First-principles data

K2Sb4S7 (C2/c, No. 15)
functional: r2SCAN+rVV10
electron band mass: 0.72 m_0

ordered Cs0.5Li0.5InCl4 (R-3, No. 148)
functional: r2SCAN+rVV10
electron band mass: 0.63 m_0

RbCO2N5 (Cc, No. 9)
functional: r²SCAN
electron band mass: 17.00 m_0

TlSrSmBr6 (P-31c, No. 163)
functional: r2SCAN+rVV10
electron band mass: 1.50 m_0

ordered Cs0.5Rb1.5TlBr3 (C2/m, No. 12)
functional: r2SCAN+rVV10
electron band mass: 0.62 m_0

Rb2K2O(NO2)2 (Immm, No. 71)
functional: r²SCAN
electron band mass: 4.30 m_0

NaLiPu2S4 (Cmcm)
functional: r²SCAN
electron band mass: 26.00 m_0

C5H13ClN2O2S (P2_1/m, No. 11)
functional: r2SCAN+rVV10
electron band mass: 1.10 m_0